Simulation summary

amorphous InGaZnO4 of low density (5.53 g/cm³), Ga atom (neighbours O at 1.80, 1.81 and 1.91 Å; nearest metal Zn at 2.76 Å; 1.65 Å from the defect) with the most spin in its sphere at an O vacancy (charge +1; the missing O was bonded to 1 Ga and 2 Zn; nearest metals Ga at 1.6 Å, Zn at 1.9 Å, Ga at 3.0 Å, Zn at 3.2 Å and Ga at 3.7 Å) by LAK on r2SCAN geometries (remark: a learned potential made the glass; this form is never the stable one in HSE06) => integrated s spin density within the atom's PAW sphere 0.067 electrons, p spin population ρ$_{p}$ inside the atom's PAW sphere 0.089 electrons, spin-up minus spin-down d occupation in the atom's PAW sphere 0.010 electrons